compound, space group, system, theory, remark, result
cubic indium oxide, -, "Os_In, 6-fold O-coordinated In site, mean distance 2.18 Å, total magnetic moment 2 μB for q = +3 and 3 μB for q = +2, metastable configuration for q = +3", DFT-HSE06, such values missed their lab check, "relaxation energy (charge +3, from the geometry of charge +2) 0.77 eV; Huang Rhys factor (charge +3, from the geometry of charge +2) 17; effective phonon energy (charge +3, along the +3/+2 configuration coordinate) 38 meV; relaxation energy (charge +2, from the geometry of charge +3) 0.89 eV; Huang Rhys factor (charge +2, from the geometry of charge +3) 20; effective phonon energy (charge +2, along the +3/+2 configuration coordinate) 39 meV"
"indium gallium oxide (amorphous, 1 In per 1 Ga)", -, "In atom (neighbours O at 2.13, 2.15, 2.18 and 2.31 Å; H at 1.78 Å; nearest metal Ga at 3.18 Å; 1.78 Å from the defect) at an O vacancy holding one H (charge -1; as H on metal; the missing O was bonded to 2 In and 2 Ga; nearest metals Ga at 2.3 Å, In at 2.3 Å, Ga at 2.5 Å, In at 2.7 Å and Ga at 2.8 Å)", LAK ΔSCF on r²SCAN geometries, "not checked against measurements; a learned potential made the glass; it may ionize in a larger cell; metals trap two of the electrons, and in HSE06 such forms are almost never as stable as charge +1; without the cell's charged background, about 0.2 eV higher per unit of positive charge", core-level In 3d binding-energy shift (relative to its element's mean in the defect-free film) -0.09 eV
zero-bias MIM junction of FE Hf0.5Zr0.5O2(001) (Pca2_1) with W(110) on both sides, -, "8 cation planes, ordered alloy film, bcc W strained in-plane to the film, monodomain with abrupt interfaces, P from cubic fluorite, up-polarized (bottom to top), one interstitial H between planes 1 and 2 of cations from the bottom, density one per 79 Å², neutral cell, planes numbered from the interface P points away from", r²SCAN+rVV10, not checked against measurements, defect-induced band shift relative to the Fermi level in cation plane 1 -0.14 eV; defect-induced band shift relative to the Fermi level in cation plane 2 -0.22 eV; defect-induced band shift relative to the Fermi level in cation plane 3 -0.21 eV; defect-induced band shift relative to the Fermi level in cation plane 4 -0.16 eV; defect-induced band shift relative to the Fermi level in cation plane 5 -0.12 eV; defect-induced band shift relative to the Fermi level in cation plane 6 -0.08 eV
"CdCl2 on ZrSe2, parallel, AbC CaB stacking", -, "anion positions in capital letters, lowest plane first, strained to remove the lattice mismatch", HSE06-D3(BJ) on r²SCAN+rVV10 geometries, "not checked against measurements; sensitive to the layer spacing, which this method didn't relax", energy relative to AbC AbC stacking 94.49 meV per unit cell
otherwise H-passivated Ge(001)-2×1 surface, -, "reaction P(SiH3)3(g) → P(SiH3)2* + SiH3* (dissociative adsorption) at the two atoms of one dimer (bare Ge and bare Ge), slab model with a 2.56 nm² lateral cell", transition-state theory on HSE06-D3(BJ)//r²SCAN+rVV10, r2SCAN+rVV10 missed its lab check on barriers, "log10 of the rate constant of crossing the barrier in s⁻¹ (from the adsorbed state, 300 °C) 7.3; log10 of the rate constant of crossing the barrier in s⁻¹ (from the adsorbed state, 400 °C) 8.1; log10 of the rate constant of crossing the barrier in s⁻¹ (from the adsorbed state, 500 °C) 8.7"
"P21/c-phase HfO2 doped with magnesium (3.12% of cations), with oxygen vacancies on 1.56% of oxygen sites for charge compensation and on another 1.56% without compensation", -, "0 GPa, Hf31MgO62 quasirandom supercell, single configuration", r²SCAN+rVV10, not checked against measurements, energy relative to the polar Pca21 phase -37.7 meV per formula unit
monoclinic hafnium oxide, -, "Lu_Hf–Ti_Hf, charge 0, spin 1/2, about C1 symmetry, nucleus: Hf with 7 O at 2.04 to 2.27 Å, 2.27 Å from the atom with the most spin", PBEsol on HSE06 geometries, hardly checked against measurements for such a metal; the isotropic part lacks core polarization, isotropic ¹⁷⁷Hf hyperfine coupling a -10.2 MHz; axial ¹⁷⁷Hf hyperfine coupling b (A∥ = a + 2b) -0.35 MHz
near-interface oxygen interstitial in a-HfO2/ML-MoS2, -, "0.4 Å into the monolayer MoS2 from interface 1, bonded to 3 Hf at charge +1, bonded to 3 Hf at charge -2", HSE06+D3(BJ), one site in one model; a metastable level; its depth differs with its charge; this method missed its lab check, transition level above valence band of monolayer MoS2 (-1/-2) 0.67 eV; transition level below conduction band of monolayer MoS2 (-1/-2) 1.45 eV; transition level above valence band of amorphous HfO2 (-1/-2) 1.50 eV; transition level below conduction band of amorphous HfO2 (-1/-2) 4.05 eV
β-Si3N4 (0001) surface without adsorbates, -, "Si atom (bonded to 3 C and N; Si-C 1.86 to 1.88 Å, Si-N 1.88 Å) of intact adsorbed SiMe3(NHSiMe3), adsorbate coverage of 0.67 per nm²", PBEsol ΔSCF on r²SCAN+rVV10 geometries, "its lab check passed, but had no case like this; the surface is metastable, as it has a lower form; at best metastable, as a reacted form is lower", "core-level Si 2p3/2 binding energy (from the vacuum level of the adsorbate-free surface, calibrated to one measured line) 106.85 eV; core-level Si 2p3/2 binding-energy shift (relative to the substrate's own line) 0.13 eV"
aqueous-phase Si–N bond cleavage by H2O in the silicon nitride model cluster SiF3-N(SiH3)2, -, "4 additional explicit water molecules, pure water, associative mechanism", ωB97M-V/SMD//B3LYP-D4, this method missed its lab check; ωB97M-V's Si-N barriers are far below those from measured etch rates, gas-phase electronic part of the Gibbs energy barrier at 25 °C 5.3 kJ/mol; continuum solvation part of the Gibbs energy barrier at 25 °C -37.9 kJ/mol; zero-point part of the Gibbs energy barrier at 25 °C 5.1 kJ/mol; thermal enthalpy part of the Gibbs energy barrier at 25 °C -5.2 kJ/mol; entropic (-TΔS) part of the Gibbs energy barrier at 25 °C 64.5 kJ/mol
reaction Ni(CH2CHCH2)(Cp)* → Ni(Cp)* + CH2CHCH2* on Ni-terminated δ-Ni2Si(100) (axes b < a < c) precovered with 3.8 Cl per nm², -, slab area 1.05 × 10⁻¹⁴ cm² per cell, harmonic transition-state theory on RPBE//rev-vdW-DF2, "the barrier may be too high, as the path starts above the reactants' lowest state; the layer rearranges into a higher form than its reference, and a lower one may exist; may be too fast, as any rise to the separated fragments isn't counted", "log10 of the reaction probability per collision from the gas (300 °C, if the layer doesn't block it) -10.8"
a 3-atom Nb cluster on monolayer MoSe2, -, unreacted with the surface, DFT-PBEsol, "the same calculation in r2SCAN+rVV10 missed its lab check; the program warned about an electronic state; the heaped form may be barely stable, or a saddle", energy of the heaped or upright form less the flat-lying form 1.62 eV
"GaN(10-10) whose top Ga and N atoms carry one NH2 and one H respectively, after adsorbing 4.1 HCl per nm²", -, "periodic surface cell, 0.99 nm² in area", RPBE//r²SCAN+rVV10, -, shift of the vacuum level from the unmodified surface (against the potential deep in the slab) 2.41 eV
wurtzite ZnO, P63mc, "S on O's site next to a vacancy of Zn, in its lowest form at each charge", DFT-r2SCAN, not checked against measurements, lowest principal value of the elastic dipole (positive if it expands the crystal) (charge 0) -3.4 eV; middle principal value of the elastic dipole (positive if it expands the crystal) (charge 0) 4.9 eV; highest principal value of the elastic dipole (positive if it expands the crystal) (charge 0) 7.0 eV
second saddle point along the reaction path for Ga–N bond rupture by HF in water-solvated Ga(NH2)2(NH3)-NHGa(NH2)2(NH3) (cluster model for GaN), -, "3 further explicit waters, etchant at 1 mol/L, a path on which the metal first binds the new group; at this point: Ga-N breaks", ωB97M-V/SMD//B3LYP-D4, -, Ga-N Wiberg bond order (bond to the leaving group) 0.11; intrinsic atomic orbital charge on the central Ga 1.25 e; intrinsic atomic orbital charge on the leaving N -1.00 e
a-InGaZnO4 surface at a coverage of 6.9 OH/nm², -, "band of the bend of OH bonded to Al (one mode per cell) at the reacting site after the step O-AlMe(OiPr)* + H2O → O-Al(OH)(OiPr)* + CH4 (earlier: AlMe2(OiPr) monomer binds at O-H and loses Me as CH4), computational cell 1.2 nm² in area", r²SCAN+rVV10, "one small patch, and a learned potential made the glass; the product may have lower forms", share of the named motion in the band 72 %
single Bi adatom at a close-packed step of Cu(100), -, -, transition-state theory on PBEsol with r²SCAN+rVV10's prefactor, the same calculation in r2SCAN+rVV10 missed its lab check on barriers, rate per path of hopping on the terrace (25 °C) 880 s⁻¹; rate per path of hopping on the terrace (100 °C) 65000 s⁻¹; rate per path of hopping on the terrace (250 °C) 8.6e+06 s⁻¹; rate per path of hopping on the terrace (400 °C) 1.3e+08 s⁻¹
otherwise H-covered Si(110), -, "reaction Cl* + H* → HCl(g) (recombinative desorption) at two top atoms that face each other across a trough (Si-Cl and Si-H), 1.25 nm² cell", r²SCAN+rVV10, -, zero-point correction to the activation barrier -0.13 eV; zero-point correction to the reaction energy (to the separated products) -0.08 eV
α-cristobalite SiO2(101) with an F coverage of 4.9 nm⁻², -, "etch step (*O)2SiF2 + Cl(g) → (*O)SiClF2 + *O• (Cl• breaking the Si-O back bond, from the Si side; once the site has reacted with 1 HF), periodic surface cell, 1.63 nm² in area", r²SCAN+rVV10, -, Si-Cl distance at the transition state (a bond that the reaction forms) 2.07 Å; Si-O distance at the transition state (a bond that the reaction breaks) 2.05 Å; lower bound on the transition state's imaginary frequency 216 cm-1
"In-Ga-Zn oxide (amorphous, 1:1:2 metal atomic ratio)", -, "O atom (of a hydroxyl; neighbours Zn at 2.10 Å (which has 4 O), In at 2.18 Å (6 O), In at 2.35 Å (5 O); H at 0.996 Å; 1.0 Å from the defect) at interstitial H (charge +1; as a hydroxyl; nearest metals Zn at 2.2 Å, Zn at 2.5 Å, In at 2.6 Å, In at 2.8 Å and In at 2.8 Å)", LAK with a full core hole on r²SCAN geometries, such values missed their lab check; a learned potential made the glass, shift of the onset of the O K-edge absorption (relative to the same atom without the defect) 1.84 eV; shift of the centroid of the O K-edge absorption (relative to the same atom without the defect) 0.87 eV
a regular Si-N bond near the interface of nitrided SiO2 on the polar faces of 4H-SiC, -, "1.2 Å into the 4H-SiC from interface 2, the C face, (000-1), of 4H-SiC against nitrided SiO2, total charge 0, reaction: Si-N + H2 → Si-H + H-N", DFT-r2SCAN, one path at one site in one model; not checked against measurements, energy of the initial state relative to the neutral site alone and H2 in the gas 0.30 eV; energy of the transition state relative to the neutral site alone and H2 in the gas 2.10 eV; energy of the final state relative to the neutral site alone and H2 in the gas 1.41 eV
hexagonal cobalt, P63/mmc, under [0001] uniaxial tensile stress, DFT-PBEsol, past the first instability in PBEsol, "transverse strain (along [2-1-10], at 27.5% tensile strain) -3.3 %; transverse strain (along [2-1-10], at 30% tensile strain) -3.5 %; transverse strain (along [2-1-10], at 32.5% tensile strain) -3.6 %; transverse strain (along [2-1-10], at 35% tensile strain) -3.7 %"
BN, F-43m, "C on B's site next to C on N's site, in its lowest form at each charge", DFT-r2SCAN, not checked against measurements, "lowest principal value of the elastic dipole (positive if it expands the crystal) (charge +1, Fermi level at the valence band top) -2.1 eV; middle principal value of the elastic dipole (positive if it expands the crystal) (charge +1, Fermi level at the valence band top) 3.1 eV; highest principal value of the elastic dipole (positive if it expands the crystal) (charge +1, Fermi level at the valence band top) 3.2 eV"
hexagonal ruthenium, P63/mmc, "free-standing 2.99 nm thick (0001) film, 14 atomic layers thick, top surface covered by an ordered hydrogen overlayer at 7.9 atoms nm⁻², T = 300 K, current ∥ [11-20], from atomic-sphere projections", DFT-r2SCAN, -, share of the ballistic conductance (layer 6 from the top) 6.8 %; share of the ballistic conductance (layer 7 from the top) 7.2 %; share of the ballistic conductance (layer 8 from the top) 7.1 %; share of the ballistic conductance (layer 9 from the top) 6.8 %; share of the ballistic conductance (layer 10 from the top) 7.0 %; share of the ballistic conductance (layer 11 from the top) 7.0 %
ferroelectric Pca2_1 Hf0.5Zr0.5O2(001) film sandwiched between O-terminated RuO2(100) electrodes under short-circuit conditions, -, "8 cation planes thick, ordered alloy, rutile RuO2 strained to fit the film, abrupt single-domain model, polarization counted from cubic fluorite, with 1/2 O added and 1/2 H added for each outermost cation at its top interface, polarized away from the top interface", PBEsol on r²SCAN+rVV10 geometries, not checked against measurements; an energy is sensitive to spin; the film became distorted at an interface; the reference film became distorted at an interface; includes any change in the interface's reconstruction, "energy change from the stoichiometric interface (relative to O2 and H2 at 0 K, uncorrected) -0.84 eV per OH added"
an O vacancy with added 2 H near the interface of SiO2 on Si0.75Ge0.25(110) strained to Si, -, 0.3 Å into the amorphous SiO2 from interface 1, HISS, one site in one model; not checked against measurements, passivation reaction energy (negative if exothermic) exchanging atoms with H2 molecules (Fermi level at mid-gap of Si0.75Ge0.25) -0.72 eV
SiC, P63mc, "interstitial B at the Si core of the Frank partial of vacancy type, 4H polytype, Burgers vector 1/4[0001], line along ⟨11-20⟩, fault plane (0001), lowest core structure found, one defect per 12.3 Å of line", DFT-r2SCAN, "this method missed its lab check in Si; the clean core has a lower form, which was corrected for", "binding energy to the dislocation (positive if they attract, Fermi level 0.57 eV above the valence band) 3.41 eV; binding energy to the dislocation (positive if they attract, Fermi level 1.74 eV above the valence band) 4.61 eV"
H at an interstitial site in amorphous In-W oxide (In:W = 5:1 at. ratio), -, realization no. 6 of the 165-atom cell, r²SCAN + transition-state theory, a learned potential made the glass; not checked against measurements, ratio of the proton's diffusivity to the deuteron's (at 100 °C) 4.0; ratio of the proton's diffusivity to the deuteron's (at 200 °C) 2.8; ratio of the proton's diffusivity to the deuteron's (at 300 °C) 2.2; ratio of the proton's diffusivity to the deuteron's (at 400 °C) 1.9
magnesium aluminate spinel, Fd-3m, "Be_Mg, Δμi = 0 for all elements, relative to the elemental phases", r²SCAN with HSE06 band edges, not checked against measurements, formation energy with Fermi level in mid gap 0.73 eV; most stable charge with Fermi level in mid gap 0.00 e
wet-etch step in which aqueous H2F3⁻ breaks the Si-O bond of Si(OH)2-O in a Si(OH)2O(SiH2O) ring model of strained SiO2, -, "3 additional explicit H₂O, etchant at 1 mol L⁻¹, associative reaction path", PBE0-D3(BJ)/SMD//B3LYP-D4, "this method missed its lab check; in ωB97M-V/SMD it lies below a neighboring minimum, so is no barrier from that side", "Gibbs energy of the second transition state relative to the separated reactants (Si-O breaks and H transfer, 25 °C) -27.8 kJ/mol"
"In-Ga-Zn oxide (amorphous, 4:1:1 metal atomic ratio)", -, "In atom (bonded to 6 O; 3.32 Å from the defect) at an O vacancy with one H 4.1 Å away (charge -1; as H on metal; the missing O was bonded to 3 In and 1 Ga; the metals nearest to the vacant site are In at 1.6 Å, In at 1.7 Å, In at 2.5 Å, In at 3.3 Å and In at 3.4 Å)", DFT-r2SCAN, "not checked against measurements; a learned potential made the glass; it may ionize in a larger cell; metals trap two of the electrons, and in HSE06 such forms are almost never as stable as charge +1; without the cell's charged background, about 0.2 eV higher per unit of positive charge; with the core hole its sign may differ", initial-state In 1s binding-energy shift (relative to its element's mean in the defect-free film) 0.03 eV; initial-state In 1s binding-energy shift (relative to the same atom without the defect) -0.09 eV
"Si dangling bond backed by two Si and one O, with the dangling-bond Si swapped for As, near the Al2O3 interface on Si(001)", -, "in the silicon layer, 0.6 Å away from interface 2 with Al2O3, bottom (001) face", TASK, one site in one model; one charge is only metastable; the same calculation in HSE06 missed its lab check, transition level above valence band of Si (0/-1) -0.71 eV